First-principles data

[DFT-PBE] Y2LuScO6 in R3, rhombohedral, substitutional calcium impurity at the yttrium site (Ca_Y) (site 2 of 2), 1 in 8: net spin moment of the cell = 1 μB, largest spin moment on one atom = 0.062 μB
[optB86b-vdW] InAl2N3 in Cmc2_1, orthorhombic, substitutional carbon impurity at the nitrogen site (C_N) (3-fold site), 5.56% C: net spin moment of the cell = 0.999 μB, largest spin moment on one atom = 0.268 μB
[PW91] perovskite KMgF3, neutral potassium vacancy (V_K), 40-atom cell (remark: doubtful): net spin moment of the cell = 0.000 μB, largest spin moment on one atom = 0.000 μB
[PBE+D3(BJ)] Al3PAs2 in Cc, monoclinic, neutral aluminum vacancy (V_Al) (site 2 of 3), 36-atom cell (remark: doubtful: the moment doesn't fit the electron count, so bands are partly filled on this k-mesh): net spin moment of the cell = 1.333 μB, largest spin moment on one atom = 0.294 μB
[DFT-PBEsol] HfZrGe2O8 in I-4, Al substituting for Ge (site 2 of 2), 1 in 4: net spin moment of the cell = 1 μB, largest spin moment on one atom = 0.102 μB
[DFT-r2SCAN] Sc2InGaO6 in R3, rhombohedral, neutral scandium vacancy (V_Sc) (site 2 of 2), 40-atom cell: net spin moment of the cell = 3 μB, largest spin moment on one atom = 0.613 μB
[DFT-PBE] ordered Sc0.5In0.5N in R-3m, rhombohedral, neutral indium vacancy (V_In), 32-atom cell (remark: doubtful): net spin moment of the cell = 0.461 μB, largest spin moment on one atom = 0.187 μB
[DFT-PBEsol] InYAl2N4 in P-42m, C substituting for N, 25% C: net spin moment of the cell = 1 μB, largest spin moment on one atom = 0.440 μB